DFT results

Ti₃Ir in Immm, No. 71 | DFT-HSE06 | density of states within about 0.4 eV of the Fermi level: 0.722 states/eV per atom
YHfIr₂ in Immm, No. 71 | DFT (LDA) | density of states within about 0.4 eV of the Fermi level: 0.643 states/eV per atom
Ba3Zn3Ga in P-1, Sr substituting for Ba (7-fold site), 1 in 12 | r2SCAN+SOC | density of states within about 0.4 eV of the Fermi level: 0.777 states/eV per atom
MgLaRu2Ge2 in P4mm, Ni substituting for Ru, 1 in 8 | HSEsol | density of states within about 0.4 eV of the Fermi level: 0.346 states/eV per atom
BaPt₂Al₂ in Cmme, No. 67, Hg incorporated on the Al sublattice (4-fold site), 1 out of 12 | DFT-PBEsol | density of states within about 0.4 eV of the Fermi level: 0.534 states/eV per atom
V₂Pd₃ in I4/mmm, No. 139, Pt incorporated on the Pd sublattice (next to 4 Pd and 8 V), 1 out of 15 | SCAN+rVV10 | density of states within about 0.4 eV of the Fermi level: 0.884 states/eV per atom
Sc₃Zn₇Ga₂ in C2/m, No. 12 | DFT-r2SCAN | density of states within about 0.4 eV of the Fermi level: 0.571 states/eV per atom
TiPdNiSn in F-43m, neutral Ni-on-Pd antisite, 32-atom cell | DFT-PBEsol | density of states within about 0.4 eV of the Fermi level: 0.674 states/eV per atom
BaSrMgTaO₆ in F-43m, No. 216, Zr incorporated on the Sr sublattice, 1 out of 4 | DFT-r2SCAN | density of states within about 0.4 eV of the Fermi level: 0.543 states/eV per atom
ZrTa₂ in Fd-3m, No. 227, neutral Zr vacancy, periodic cell with 24 atoms | N12 | density of states within about 0.4 eV of the Fermi level: 1.388 states/eV per atom
WPt₆In in P4/mmm, No. 123, Sn incorporated on the In sublattice, 1 out of 4 | r2SCAN+SOC | density of states within about 0.4 eV of the Fermi level: 0.610 states/eV per atom
MoWPt4Si6 in Pm | DFT-HSE06 | density of states within about 0.4 eV of the Fermi level: 0.150 states/eV per atom
Mn₂FeGaN in P4/mmm, No. 123 | rMS-RPBEl | density of states within about 0.4 eV of the Fermi level: 0.478 states/eV per atom | spin polarisation near the Fermi level: 10.58 % | largest spin moment on one atom: 1.320 μB
BaPd₅ in P6/mmm, No. 191, Zn incorporated on the Pd sublattice (8-fold site), 1 out of 30 | DFT-r2SCAN | density of states within about 0.4 eV of the Fermi level: 0.799 states/eV per atom
Rh₃Al in I4/mmm, No. 139, Ge incorporated on the Al sublattice, 1 out of 8 | DFT (LDA) | density of states within about 0.4 eV of the Fermi level: 0.900 states/eV per atom
Ba2Al in I4/mmm, neutral Al vacancy, 27-atom cell | r2SCAN+SOC | density of states within about 0.4 eV of the Fermi level: 0.917 states/eV per atom
ZrCu₄Al in F-43m, No. 216, Sn incorporated on the Al sublattice, 1 out of 4 | HSE12s | density of states within about 0.4 eV of the Fermi level: 0.521 states/eV per atom
Y₆Co₃Pd₂AuC₃ in C2/m, No. 12 | OFR2 | density of states within about 0.4 eV of the Fermi level: 0.486 states/eV per atom
TiAu₂ in I4/mmm, No. 139, Mn incorporated on the Ti sublattice, 1 out of 9 | DFT-PBEsol | density of states within about 0.4 eV of the Fermi level: 0.620 states/eV per atom | spin polarisation near the Fermi level: 13.47 % | net spin moment of the cell: 6.008 μB | largest spin moment on one atom: 4.097 μB
Pt₆AgSn in P4/mmm, No. 123, Mg incorporated on the Ag sublattice, 1 out of 4 | DFT-r2SCAN | density of states within about 0.4 eV of the Fermi level: 0.777 states/eV per atom
ordered Ta₀.₇₅Nb₀.₂₅P in Pmm2, No. 25, neutral P vacancy (site 1 of 4), periodic cell with 32 atoms | GAM | density of states within about 0.4 eV of the Fermi level: 0.290 states/eV per atom
IrCo in R3m, No. 160, Fe incorporated on the Co sublattice (site 4 of 4), 6.25% Fe doping | DFT-r2SCAN (remark: not the ground state) | density of states within about 0.4 eV of the Fermi level: 1.004 states/eV per atom | spin polarisation near the Fermi level: -33.33 % | net spin moment of the cell: 35.22 μB | largest spin moment on one atom: 3.090 μB
Mg5RhCu4 in P4/mmm, neutral Mg-on-Cu antisite (14-fold site), 40-atom cell | DFT-r2SCAN | density of states within about 0.4 eV of the Fermi level: 0.293 states/eV per atom
AgCuSb in P4/nmm | DFT-HSE06 | density of states within about 0.4 eV of the Fermi level: 0.257 states/eV per atom
ordered Ba₀.₅Ca₀.₅ in R-3m, No. 166, neutral N interstitial defect, periodic cell with 32 atoms | SG4 | density of states within about 0.4 eV of the Fermi level: 1.448 states/eV per atom
Ti₁₀PtSb₅ in I422, No. 97, neutral Ti antisite on the Sb site (next to 2 Pt and 8 Ti), periodic cell with 32 atoms | DFT-PBEsol | density of states within about 0.4 eV of the Fermi level: 0.998 states/eV per atom
Ba₂Pt₆BGe in R-3m, No. 166, Cl incorporated on the B sublattice, 1 out of 4 | DFT-r2SCAN | density of states within about 0.4 eV of the Fermi level: 0.350 states/eV per atom
Ca₃YZr₂N₆ in C2/m, No. 12 | DFT-HSE06 | density of states within about 0.4 eV of the Fermi level: 0.463 states/eV per atom
Sc₅Pt₄Sn in P4/mmm, No. 123, Hf incorporated on the Sc sublattice (site 3 of 3), 1 out of 20 | optB88-vdW | density of states within about 0.4 eV of the Fermi level: 0.716 states/eV per atom
NbReS2Te2 in Imm2 | DFT-r2SCAN | density of states within about 0.4 eV of the Fermi level: 0.497 states/eV per atom
InPbTe in C2/m, No. 12 | r2SCAN+D3(BJ) | density of states within about 0.4 eV of the Fermi level: 0.191 states/eV per atom
LaScGa₆ in P4/mmm, No. 123, Sn incorporated on the Ga sublattice (next to 8 Ga and 4 La), 1 out of 24 | DFT-PBEsol | density of states within about 0.4 eV of the Fermi level: 0.430 states/eV per atom